formula & symmetry & case & functional & remark & result \\
\hline
Si2H6 adsorbed on Si-terminated NiSi2(111) precovered with 5.2 CH2CHCH2 per nm² & - & 1.15 nm² cell & rev-vdW-DF2 & the surface itself rearranges; the layer rearranges into a lower form than its reference; the search may have missed a lower arrangement of the layer & maximum Si-H bond length within the adsorbate 1.50 Å; d(Si–Si) in the adsorbate 2.35 Å \\
Si3H8 at Si-terminated MoSi2(112) (tetragonal polymorph) precovered by 1.8 C6H6 per nm² & - & 1.65 nm² of surface per periodic cell & r²SCAN+rVV10//rev-vdW-DF2 & the same calculation in rev-vdW-DF2 missed its lab check on clean surfaces & adsorbate binding energy (negative = attractive) -0.63 eV \\
Ce-doped rutile GeO2 (P42/mnm) with 6.25% of the Ge sites substituted (2.2×10²¹ cm⁻³) & - & q = 0 dopants in a periodic supercell, undoped-host r2SCAN lattice parameters, site symmetry D_2h, scalar-relativistic & TASK on r²SCAN geometries & not checked against measurements; another form is close in energy, and other methods may prefer it & computed lowest in-gap impurity band centre, E − E_VBM 3.20 eV; computed lowest in-gap impurity band, lower edge relative to the valence band maximum 2.98 eV; computed upper edge of the lowest in-gap impurity band above the VBM 3.36 eV; lowest in-gap IB filling 0.0 %; Ce-projected weight of the lowest gap impurity band 98 %; weight on Ce neighbor sites of the lowest-lying impurity band in the gap 2 % \\
monoclinic Ga2O3 & - & Tc-for-Ga substitution, charge +2, spin 1, on the Ga site with 6 O at a mean 2.00 Å, about C1 symmetry, nucleus: Ga with 6 O at 1.91 to 2.18 Å, 3.17 Å from the atom with the most spin & r²SCAN on HSE06 geometries & - & e²qQ/h for ⁶⁹Ga 12.4 MHz; integrated spin magnetization in the atom's Voronoi volume 0.007 electrons \\
monoclinic HfO2 & - & pair made of Ca on the Hf site and a Li interstitial defect (Ca_Hf–Li_i), charge 0, spin 1/2, about C1 symmetry, nucleus: O with 3 Hf at 2.11 to 2.15 Å and 1 O at 2.29 Å, 2.29 Å from the atom with the most spin & r²SCAN on HSE06 geometries & this charge is never the stable one & e²qQ/h for ¹⁷O -6.00 MHz; integrated spin magnetization in the atom's Voronoi volume 0.379 electrons \\
Hf–O bond cleavage by H3PO4 in the hafnium silicate cluster model Hf(OH)3-OSi(OH)3 in aqueous solution & - & 3 additional explicit water molecules, 1 M etchant, alternative to the lowest pathway found, incoming group binds to the metal first & PBE0-D3(BJ)/SMD//B3LYP-D4 & this method missed its lab check; the metal has fewer neighbors than in many solids, so may react far more easily than its film; the metal may hold too few waters; ωB97M-V's barriers on metals are below measured ones; forms with a further bridge, which can be much lower, were left out & free energy of activation ΔG_act (25 °C, max. rise from reactants or any prior minimum) 52.1 kJ/mol \\
Se-doped AlAs (F-43m, 3.4×10²⁰ cm⁻³, 1.56% of As sites substituted) & - & regularly spaced neutral dopants, constrained to the pristine r2SCAN cell, no SO coupling & TASK on r²SCAN geometries & not checked against measurements & number of free electrons per dopant atom 1 \\
tetragonal Al3Ru2 & I4/mmm & Na diffusion via vacancies, substitutional on the Ru site, paired with V_Ru & RPBE on r²SCAN geometries & the same calculation in r2SCAN missed its lab check; an upper bound & activation energy of diffusion at a fixed vacancy concentration 2.42 eV \\